Computed values

At the rVV10 level, WMo2Se2Te4 (P3m1, No. 156) (biaxial ε∥ = +2%, (0001) plane) shows an E_strain of 9.330 meV per atom and an average in-plane normal stress (+ tensile, − compressive) of 2.855 GPa.
According to WC, Ba2InO3F (P4/nmm, No. 129) (under biaxial strain of +2% in the (001) plane, other dimensions fixed) has an E_strain of 9.248 meV per atom and an average in-plane normal stress (+ tensile, − compressive) of 4.142 GPa.
At the r²SCAN level, WSnO4 (Pnna) (+0.75% biaxial strain in the (100) plane) shows an E_strain of 0.871 meV per atom and an average in-plane normal stress (+ tensile, − compressive) of 1.382 GPa.
According to GGA-PBEsol, CuAl3P2Se2 (P-4m2, No. 115) (biaxial ε∥ = -1%, (001) plane) has an E_strain of 1.387 meV per atom and an average in-plane normal stress (+ tensile, − compressive) of -1.075 GPa.
According to PET-MAD-S 1.6+D3(BJ) (machine-learned potential), InGaAlAs3 (P3m1, No. 156) (ε_[0001] = +1.5%, uniaxial) has an E_strain of 1.910 meV per atom and a uniaxial stress (tension positive) of 1.715 GPa.
At the r²SCAN level, wurtzite BeTe (P63mc) (+1.5% biaxial strain in the (11-20) plane) shows an E_strain of 4.298 meV per atom and an average in-plane normal stress (+ tensile, − compressive) of 2.002 GPa.
According to rVV10, Ga4TeS3 (P3m1, No. 156) (under biaxial strain of -2.25% in the (0001) plane, other dimensions fixed) has an E_strain of 9.484 meV per atom and an average in-plane normal stress (+ tensile, − compressive) of -2.885 GPa.
At the rVV10 level, W3Se2Te4 (P-6m2, No. 187) (ε_[0001] = -0.8%, uniaxial) shows an E_strain of 0.268 meV per atom and a uniaxial stress (tension positive) of -0.423 GPa.
At the MACE-MPA-0 (machine-learned potential) level, Ba2IrO4 (I4/mmm) (-1.5% uniaxial strain along [110]) shows an E_strain of 1.475 meV per atom and a uniaxial stress (tension positive) of -1.991 GPa.
According to PET-OMat-S (machine-learned potential), YSc2InN4 (Pmmm, No. 47) (under biaxial strain of +2.25% in the (010) plane, other dimensions fixed) has an E_strain of 15.40 meV per atom and an average in-plane normal stress (+ tensile, − compressive) of 8.130 GPa.
At the MACE-MPA-0 (machine-learned potential) level, fct CoPt (ε_[110] = +2.4%, uniaxial) shows an E_strain of 5.092 meV per atom and a uniaxial stress (tension positive) of 5.100 GPa.
According to SG4, MgAg2SiTe4 (I-42m, No. 121) (biaxial ε∥ = -2%, (100) plane) has an E_strain of 2.908 meV per atom and an average in-plane normal stress (+ tensile, − compressive) of -0.757 GPa.
According to r²SCAN, Be6S5O (P31m) (-0.8% biaxial strain in the (0001) plane) has an E_strain of 1.417 meV per atom and an average in-plane normal stress (+ tensile, − compressive) of -2.228 GPa.
According to SevenNet-0 (machine-learned potential), BaSeBr (Immm, No. 71) (ε_[010] = -3%, uniaxial) has an E_strain of 2.050 meV per atom and a uniaxial stress (tension positive) of -0.591 GPa.
According to GGA-PBEsol, BaHfP2O8 (C2/m, No. 12) (ε_[001] = +1.5%, uniaxial) has an E_strain of 0.922 meV per atom and a uniaxial stress (tension positive) of 1.334 GPa.
According to PET-OMAD-S+D3(BJ) (machine-learned potential), InGa2Al3As6 (P3m1, No. 156) (biaxial ε∥ = +1.5%, (0001) plane) has an E_strain of 4.747 meV per atom and an average in-plane normal stress (+ tensile, − compressive) of 2.141 GPa.
At the GGA-PBEsol level, InGaAl2N4 (R-3m, No. 166) (ε_[0001] = -3%, uniaxial) shows an E_strain of 13.93 meV per atom and a uniaxial stress (tension positive) of -15.24 GPa.
According to TM, In2AlP2As (P3m1, No. 156) (biaxial ε∥ = -3%, (0001) plane) has an E_strain of 20.71 meV per atom and an average in-plane normal stress (+ tensile, − compressive) of -4.673 GPa.
At the GGA-PBEsol level, Cu2ZnGeTe3S (Cm, No. 8) (ε_[010] = +2.4%, uniaxial) shows an E_strain of 3.208 meV per atom and a uniaxial stress (tension positive) of 1.757 GPa.
At the PET-OMat-S (machine-learned potential) level, 4H-silicon carbide (biaxial ε∥ = -1.2%, (0001) plane) shows an E_strain of 5.630 meV per atom and an average in-plane normal stress (+ tensile, − compressive) of -7.340 GPa.
According to PET-OMat-S (machine-learned potential), Mg5ZnO6 (R32) (-1% biaxial strain in the (0001) plane) has an E_strain of 1.771 meV per atom and an average in-plane normal stress (+ tensile, − compressive) of -2.529 GPa.
At the MACE-MPA-0 (machine-learned potential) level, hexagonal Fe3Sn (biaxial ε∥ = +2.4%, (0001) plane) shows an E_strain of 7.899 meV per atom and an average in-plane normal stress (+ tensile, − compressive) of 3.512 GPa.
At the GGA-PBEsol level, lithium orthotantalate (Li3TaO4) (C2/m, No. 12) (biaxial ε∥ = -1%, (001) plane) shows an E_strain of 1.591 meV per atom and an average in-plane normal stress (+ tensile, − compressive) of -2.365 GPa.
At the GGA-PBEsol level, GaBNP (P3m1, No. 156) (biaxial ε∥ = -1.5%, (10-10) plane) shows an E_strain of 7.564 meV per atom and an average in-plane normal stress (+ tensile, − compressive) of -6.704 GPa.